bare W(110), H2O adsorbed on a full inhibitor layer of aniline (bound by aniline → C6H6N* + ½ H2; 2.7 per nm²), 1.48 nm² cell, gas at 10 Pa / transition-state theory on r²SCAN+rVV10 (remark: this method missed its lab check on layers' densities and losses) / common logarithm of the fraction of sites occupied by the intact molecule at equilibrium at 250 °C, disregarding reactions -7.4
amorphous SiO$_2$ with 4.1 OH/nm², tetrakis(dimethylamido)hafnium adsorbed on a full inhibitor layer of (dimethylamino)dimethyl(octyl)silane (bound by SiMe2(nOct)(NMe2) + H* → SiC10H23* + C2H7N; 2.8 per nm²), less one molecule per cell,, cell footprint 1.45 nm², gas pressure set to 10 Pa / transition-state theory on HSE06-D3(BJ)//r²SCAN+rVV10 (remark: not checked against measurements; a better pose may have been missed; one patch of a glass that a learned potential made; the reference layer relaxed to a lower form; the slab has a lower form; with estimated vibrations) / common logarithm of the fraction of sites occupied by the intact molecule at equilibrium at 250 °C, disregarding reactions -7.9
clean Ru(0001) surface, tricarbonyl(trimethylenemethane)ruthenium adsorbed on a full inhibitor layer of acetone (bound by acetone → C3H5O* + ½ H2; 4.4 per nm²), less one molecule per cell,, cell footprint 1.57 nm², gas pressure set to 10 Pa / transition-state theory on rev-vdW-DF2//r²SCAN+rVV10 (remark: not checked against measurements; it binds more strongly between the inhibitors; with estimated vibrations) / common logarithm of the fraction of sites occupied by the intact molecule at equilibrium at 250 °C, disregarding reactions -8.2
bare TiN(100), tricarbonyl(trimethylenemethane)ruthenium adsorbed on a full inhibitor layer of 2,2,6,6-tetramethyl-3,5-heptanedione (enol) (bound by Hthd → C11H19O2* + ½ H2; 1.7 per nm²), 1.78 nm² cell, gas at 10 Pa / transition-state theory on optB88-vdW//r²SCAN+rVV10 (remark: not checked against measurements; with estimated vibrations) / common logarithm of the fraction of sites occupied by the intact molecule at equilibrium at 250 °C, disregarding reactions -8.3